## wurtzite GaN in P63mc, Sn_Ga–Fe_Ga complex, charge 0, spin 2, about Cs symmetry, nucleus: Ga with 4 N at 1.91 to 1.96 Å, 3.13 Å from the atom with the most spin, mean of 2 alike
DD-PBE0 on HSE06 geometries results
⁶⁹Ga nuclear quadrupole coupling eQV_zz/h: -10.0 MHz
site spin magnetisation (Voronoi-cell integration): 0.009 electrons

## monoclinic InGaZnO₄ (indium gallium zinc oxide) in P2/m, substitutional Tc impurity at the Ga site, Ga and Zn ordered in rows, charge 0, spin 2, about Cs symmetry, nucleus: Ga with 5 O at 1.91 to 2.02 Å, 3.15 Å from the atom with the most spin
PBEsol on HSE06 geometries results
⁶⁹Ga nuclear quadrupole coupling eQV_zz/h: 14.7 MHz
site spin magnetisation (Voronoi-cell integration): 0.010 electrons

## monoclinic Ga2O3, V_Ga–In_Ga complex, charge -1, spin 1, on the Ga site with 4 O at a mean 1.84 Å and the Ga site with 6 O at a mean 2.00 Å, about Cs symmetry, nucleus: Ga with 6 O at 1.92 to 2.10 Å, 8.52 Å from the atom with the most spin, mean of 2 alike
DD-PBE0 on HSE06 geometries results
⁶⁹Ga nuclear quadrupole coupling eQV_zz/h: 12.5 MHz
site spin magnetisation (Voronoi-cell integration): -0.006 electrons

## HfZrO4 in Pc, Ga on Hf's site next to a vacancy of O, polar orthorhombic phase, Hf and Zr in alternate (001) planes, charge -2, spin 1/2, on the O site with 2 Hf and 1 Zr at a mean 2.11 Å, about C1 symmetry, nucleus: Ga with 2 O at 1.97 to 2.04 Å, part of the defect, 3.05 Å from the atom with the most spin
PBEsol on HSE06 geometries results
⁶⁹Ga nuclear quadrupole coupling eQV_zz/h: -35.6 MHz
site spin magnetisation (Voronoi-cell integration): 0.210 electrons

## alpha-Al2O3, Ga_Al–Ga_Al complex, charge -1, spin 1/2, about C1 symmetry, nucleus: Ga with 6 O at 1.86 to 2.12 Å, part of the defect, 2.85 Å from the atom with the most spin
DD-PBE0 on HSE06 geometries results
remark: this charge is never the stable one
⁶⁹Ga nuclear quadrupole coupling eQV_zz/h: 10.3 MHz
site spin magnetisation (Voronoi-cell integration): 0.001 electrons

## rutile (TiO2), H_i–Ga_Ti complex, charge -1, spin 1/2, about C1 symmetry, nucleus: Ga with 6 O at 1.94 to 2.03 Å, part of the defect, 3.5 Å from the atom with the most spin
HSE06 results
⁶⁹Ga nuclear quadrupole coupling eQV_zz/h: -9.99 MHz
asymmetry parameter η: 0.46
site spin magnetisation (Voronoi-cell integration): 0.000 electrons

## wurtzite AlN in P63mc, Ca on Al's site next to Ga on Al's site, charge 0, spin 1/2, about C1 symmetry, nucleus: Ga with 4 N at 1.91 to 1.95 Å, part of the defect, 1.95 Å from the atom with the most spin
DD-PBE0 on HSE06 geometries results
⁶⁹Ga nuclear quadrupole coupling eQV_zz/h: 20.5 MHz
site spin magnetisation (Voronoi-cell integration): -0.008 electrons